DFT results

Within DFT (LDA), Cu₃Au₂Sn (space group No. 12) (-3% biaxial strain parallel to (010), zero out-of-plane strain) (remark: doubtful: it relaxed to a cell whose proportions differ from the given one's by over 8%) is found to have a D(E) averaged from about 0.2 eV below to about 0.2 eV above EF of 0.264 states/eV per atom, a total energy per atom referenced to zero strain of 29.53 meV atom⁻¹ and an average of the two in-plane principal stresses (tension taken as positive) of -11.62 GPa.